{"formula": "cubic PbTiO₃", "sg": "Pm3̄m", "case": "at 16 GPa", "xc": "PET-OMat-S (machine-learned potential)", "lowest optical phonon frequency at Γ (imaginary shown as negative) [cm-1]": -94.11}
{"formula": "ScTaO4", "sg": "I-4m2", "xc": "MACE-MPA-0 (machine-learned potential)", "lowest optical phonon frequency at Γ (imaginary shown as negative) [cm-1]": 93.33}